{"formula": "MnTcO3", "sg": "Pnma, #62", "xc": "HSE06", "computed minimum direct band gap [eV]": 2.08, "crystallographic density Dx [g/cm3]": 6.27}
{"formula": "HfTaTe", "sg": "P4/nmm", "xc": "r2SCAN+rVV10", "formation energy per atom [eV/atom]": -0.52}
{"formula": "ZnBr2", "sg": "P3121, #152", "xc": "r2SCAN+rVV10", "crystallographic density Dx [g/cm3]": 4.34, "cohesive energy per atom [eV/atom]": 2.53, "measured": "ZnBr2 (I41/acd): density 4.219 g/cm³ (277 K), cohesive energy 162.6 kcal/mol"}
{"formula": "Li3Mn7Cu3P7", "sg": "Cm", "xc": "r2SCAN", "highest magnetic moment on any atom [μ_B]": 3.82, "saturation magnetization [T]": 0.00, "magnitude of the spin polarisation P at the Fermi energy [%]": 0.0, "energy change from FM to the most stable non-FM ordering [meV per magnetic atom]": -402}
{"formula": "Na4LiF5", "sg": "R-3m, #166", "xc": "r2SCAN", "total magnetic moment per atom [Bohr magnetons per atom]": 0.00}
{"formula": "Fe3MoO6", "sg": "R3, #146", "xc": "r2SCAN+U", "total magnetic moment per atom [Bohr magnetons per atom]": 0.20}
{"formula": "Cr2SbAsO6", "sg": "R3, #146", "xc": "HSE06", "computed Eg [eV]": 4.10}
{"formula": "HgNb2S4", "sg": "R-3m, #166", "xc": "r2SCAN+rVV10", "crystallographic density Dx [g/cm3]": 5.90, "signed distance to the hull of all other phases (positive above) [meV atom⁻¹]": 21, "cohesive energy per atom [eV/atom]": 4.84, "DOS at EF [per eV per atom]": 0.68}
{"formula": "Ba2OSe", "sg": "R-3m, #166", "xc": "r2SCAN+rVV10", "total magnetic moment per atom [Bohr magnetons per atom]": 0.00}
{"formula": "CeNiIn2", "sg": "Cmcm, #63", "xc": "r2SCAN", "formation energy per atom [eV/atom]": -0.47}
{"formula": "Cs2Co2O5", "sg": "R-3m", "xc": "r2SCAN+U", "highest magnetic moment on any atom [μ_B]": 2.78, "saturation magnetization [T]": 0.00, "energy change from FM to the most stable non-FM ordering [meV per magnetic atom]": -533.7}
{"formula": "YHfHgGa2", "sg": "Pmc21", "case": "no spin", "xc": "r2SCAN", "K0 [GPa]": 94}